Computed values

With r2SCAN+rVV10, we obtain for the band of the N-H stretch of hydrogen-bonded NH bonded to two Si (one mode per cell) at the reacting site after the step N-H* + B2H6 → N-B2H5* + H2 on β-Si₃N₄(0001) with 6.0 NH₂/nm² and 6.0 NH/nm² (1.5 nm² cell) (remark: not checked against measurements; the product may have lower forms) an infrared intensity per cell for polarization perpendicular to the surface of 19 km/mol.
Calculations on the band of the twist of CH2 bonded to C and N (mixed with the wag of CH2 bonded to C and N; the higher in wavenumber of 2 such; one mode per cell) at the reacting site before the step (O)2Hf(NEtMe)2* + H2O → (O)2Hf(NEtMe)(OH)* + HNEtMe (earlier: Hf(NEtMe)4 binds at O-H and loses NEtMe as HNEtMe, then the grafted group loses NEtMe as HNEtMe to another O-H) on amorphous SiO₂ surface model (OH coverage = 4.1 nm⁻²) (1.5 nm² cell) with r2SCAN+rVV10 (remark: not checked against measurements; one small patch, and a learned potential made the glass) yield an infrared intensity per cell for polarization perpendicular to the surface of 2.6 km/mol.
With PBEsol, we obtain for the band of the Ga-O stretch of OH bonded to Ga and In (2 modes per cell) at the reacting site after the step O-GaMe2* + H2O → O-GaMe(OH)* + CH4 (earlier: GaMe3 binds at O-H and loses Me as CH4) on amorphous InGaZnO₄ surface model (OH coverage = 6.9 nm⁻²) (1.2 nm² cell) (remark: not checked against measurements; one small patch, and a learned potential made the glass; the product may have lower forms; rough, from few k-points) an integrated IR absorption intensity per cell, summed over both in-plane polarisations of 130 km/mol.
With PBEsol, we obtain for the band of the antisymmetric deformation of CH3 bonded to O (4 modes per cell) at the reacting site after the step Si-H* + SiPh(OMe)3 → Si-SiPh(OMe)2* + MeOH on dimerized Si(100) slab (2×1 reconstruction, one terminal H per dimer atom) (1.2 nm² cell) (remark: not checked against measurements; the product may have lower forms) an infrared intensity per cell for polarization perpendicular to the surface of 3.8 km/mol.